Calculated properties

1. 4H-silicon carbide, Y<sub>C</sub>, 4H polytype, quasi-cubic (k) C site, charge +2, 1 unpaired electron, Y relaxed off the site: r2SCAN + T-matrix (remark: not checked against measurements; the defect's scattering is probably a little low; a charged defect's resonance can depend on the cell's size; leaves out scattering by the defect's spin or reorientation) first (lowest) phonon-scattering resonance frequency, from phase shifts, whether sharp or broad 2.8 THz